First-principles data

Crystal & Space group & System & Functional & Remark & E$_{surf}$ [J m⁻²] & measured \\
\hline
CaF2 & Fm-3m & (110) surface & r2SCAN & - & 0.66 & CaF2 (fluorite, Fm-3m): surface energy = 0.45 J/m² (controlled cleavage) \\
Cu3Au-type La$_{3}$In(1 0 0) & - & - & r2SCAN & - & 0.80 & - \\
hexagonal SmMgIn(20-21) & P-62m & - & r2SCAN & - & 1.11 & - \\
β-HgS(1 0 0) & - & - & PBE & - & 0.13 & - \\
cubic Laves phase SrPd$_{2}$(1 1 1) & - & differently terminated & PBE & - & 0.94 & - \\
cubic perovskite ScRh$_{3}$B(1 1 1) & - & - & r2SCAN & - & 2.31 & - \\
triclinic Bi$_{3}$O$_{2}$Cl$_{2}$F$_{3}$(1 0 0) & P-1 & - & r2SCAN+rVV10 & - & 0.33 & - \\
tiemannite (HgSe) & - & (2 1 1) surface plane & PBE & - & 0.16 & - \\
B33 ZrPd(0 1 0) & - & - & r2SCAN & - & 1.62 & - \\
tetragonal LuRu$_{2}$Si$_{2}$(0 0 1) & I4/mmm & - & r2SCAN & - & 1.65 & - \\
rhombohedral Re$_{5}$Os$_{3}$Pd$_{4}$(0001) & R3m & - & r2SCAN & - & 1.33 & - \\
tetragonal Ta$_{4}$CoSi(1 0 1) & I422 & non-spin-polarized & r2SCAN & - & 2.96 & - \\
orthorhombic NbMoB$_{2}$(0 1 3) & Amm2 & - & r2SCAN & - & 3.07 & - \\
orthorhombic CaCl$_{2}$(0 1 0) & Pnnm & - & r2SCAN & - & 0.32 & - \\
trigonal MgPd$_{2}$Al$_{2}$(11-20) & P-3m1 & - & r2SCAN & - & 1.22 & - \\
orthorhombic YMoC$_{2}$(1 0 2) & Pnma & - & r2SCAN & - & 1.80 & - \\
HfZn & Pm-3m & (111) surface & r2SCAN & - & 2.14 & - \\
ZrNiP & P63/mmc & (10-11) surface, no spin & r2SCAN & - & 2.20 & - \\
Pa2Ru3Os3B4 & P6/mmm & (10-10) surface & r2SCAN & - & 2.55 & - \\
Y3Pb & Pm-3m & (211) surface & r2SCAN & - & 1.00 & - \\
CeRu2B2C & I4/mmm & (112) surface & r2SCAN & - & 1.60 & - \\
α-quartz BeF$_{2}$(11-20) & P3$_{1}$21 & - & r2SCAN & - & 0.89 & - \\
Au3Al & Pm-3m & (111) surface & r2SCAN & perhaps lowered by a distortion & 0.81 & - \\
orthorhombic ScMgIn(1 3 1) & Cmmm & - & r2SCAN & - & 0.98 & - \\
B33 HfNi & Cmcm & (010) surface, no spin & r2SCAN & - & 1.81 & - \\
hexagonal LaMgGa(21-31) & P-62m & - & r2SCAN & - & 1.05 & - \\
rhombohedral NaNdS$_{2}$(10-17) & R-3m & - & r2SCAN & - & 0.52 & - \\
YRh2Ge2 & I4/mmm & (114) surface & r2SCAN & - & 1.49 & - \\
LuPd2Si2 & I4/mmm & (001) surface & r2SCAN & - & 1.80 & - \\
cubic Y$_{2}$RhPd(3 3 1) & Fm-3m & - & r2SCAN & - & 1.28 & - \\
tetragonal Ti$_{4}$MoAl$_{3}$(1 1 0) & I4/mmm & - & r2SCAN & - & 2.24 & - \\
tetragonal ZrNbC$_{2}$(1 0 0) & I4$_{1}$/amd & - & r2SCAN & - & 1.53 & - \\